Q: What does DFT (r2SCAN) give for trigonal GaSb2BAs4 (space group P3m1)?
A: The V/N is 25.4 Å³/atom.

Task: estimate the HSEsol result for GaAl2P3 (space group P3m1) (at 0.5 GPa).
Answer: calculated band gap 2.14 eV

Q: What does DFT-PBEsol give for tetragonal Zr3ScAu4 (space group I4mm)?
A: The DOS near E_F (about ±0.2 eV) is 0.620 states/eV per atom.

Task: estimate the DFT-PBEsol result for LiHg2AlSe4 (space group I-4) (remark: doubtful).
Answer: average high-frequency dielectric constant 7.962 and direction-averaged n(0) 2.822

Q: What does AK13 give for rhombohedral CaB2SiO6 (space group R-3)?
A: The harmonic average of the effective mass of holes over crystal directions is 3.102 mₑ.

Task: estimate the PET-OMAD-S+D3(BJ) (machine-learned potential) result for orthorhombic caesium lead bromide (space group Pnma) (uniaxial strain ε = -2.4% along [100]).
Answer: energy relative to the unstrained structure 0.957 meV atom⁻¹ and applied uniaxial stress (σ > 0 for tension) -0.381 GPa

Q: What does AM05 give for hexagonal Zr2CSb (space group P63/mmc)?
A: The DOS near E_F (about ±0.2 eV) is 0.489 states/eV per atom.

Q: What does r2SCAN+D3(BJ) give for rhombohedral NaAg2InCl6 (space group R3) (biaxial ε_∥ = -4.5%, (0001) plane)?
A: The energy relative to the unstrained structure is 14.14 meV atom⁻¹ and the average in-plane normal stress (+ tensile, − compressive) is -2.039 GPa.